Ba$_{10}$MgMn$_{6}$O$_{24}$F$_{2}$ in No. 1 by r2SCAN+U -> electron density of states mass 6.8 m_e, effective density of conduction states at 300 K 4.5e+20 per cm³, distance to the next conduction band of its spin 0.01 eV, distance to the conduction bottom of the other spin 0.99 eV, hole density of states mass 11 m_e, effective density of valence states at 300 K 9.4e+20 per cm³